Computed values

bare Pt(111) slab, surface Pt atom (bonded to 9 Pt, and to C of the adsorbate; 0.2 Å above the adsorbate-free surface's top heavy atom; one of 2 alike) beside the adsorbed product of the step Et* → CH2=CH2* + H* (earlier: Et is adsorbed alone), surface coverage 0.94 nm⁻²; r2SCAN ΔSCF on r2SCAN+rVV10 geometries (remark: the program warned about the relaxation's electronic state; the product may have lower forms); binding energy of the Pt 4f7/2 photoemission line (zero at the Fermi level, calibrated using one measured line) 71.40 eV; Pt 4f7/2 BE shift from the substrate signal 0.34 eV; Pt 4f7/2 BE shift from the substrate line (initial-state part only) -0.08 eV; Pt 4f7/2 final-state shift vs. the substrate line 0.42 eV
Zn-substituted BAs (F-43m, B-site dopant fraction 3.12%, dopant concentration 1.1×10²¹ cm⁻³), non-SOC calculation, ordered array of neutral impurities, host at its undoped r2SCAN lattice constants; HSE06 on r2SCAN geometries (remark: this method missed its lab check); calculated hole-induced band gap change in the pristine host (jellium model, equal carrier density) -0.014 eV; m*_opt (undoped host + jellium, same hole concentration) 0.350 m₀; unscreened plasma frequency ħω_p (undoped host, same hole density, compensating jellium) 2.12 eV
Mn-doped Σ3 (112)[1-10] symmetric tilt grain boundary of fcc Ir, 1.38 solutes per nm² of boundary; DFT (r2SCAN) (remark: this method missed its lab check); ΔE_seg of the lowest-energy segregation site vs. the most stable bulk Ir site (negative = favourable) -0.06 eV
tetragonal perovskite barium titanium oxide, Pb_Ti center; DD-RSH-CAM (remark: the perfect host is probably unstable at 0 K; spin-orbit coupling matters here, and is left out); (0/2-) defect level above the top of the valence band 2.99 eV; (0/2-) defect level below the bottom of the conduction band 1.33 eV